GaAs (gallium monoarsenide) [F-43m], P on As's site at the Ga core of the perfect 60° dislocation, Burgers vector 1/2⟨110⟩, line along ⟨110⟩, glide plane (111), core structure: glide set, with a 5/7 ring and a single period, one defect per 16.0 Å of line | DFT (r2SCAN) | distance between P and its closest neighboring atom at the core, charge 0: 2.33 Å | Loewdin partial charge of the phosphorus atom at the dislocation core, for overall defect charge 0: -0.09 e | distance r from the core center, most stable site, charge state 0: 3.3 Å | Voronoi excess volume, before segregation, of its most favourable core site at charge 0: -5.9 %
SiC [F-43m], P on C's site at the Si core of the Lomer edge dislocation, Burgers vector 1/2⟨110⟩, line along ⟨110⟩, glide plane (001), core structure: 5/7 ring, one defect per 12.3 Å of line | DFT (r2SCAN) (remark: the crystal between the cell's cores is strongly sheared) | shortest interatomic distance from P in the bulk crystal (charge state +1): 2.15 Å | Löwdin charge of P in the bulk, charge state +1: -0.09 e